Computed values

orthorhombic KTaO2(OH)2 (Ama2, orthorhombic) / DFT-r2SCAN / theoretical E_g (direct): 3.73 eV
rhombohedral SnCl3 (R-3, rhombohedral) / DFT-r2SCAN / theoretical E_g (direct): 2.32 eV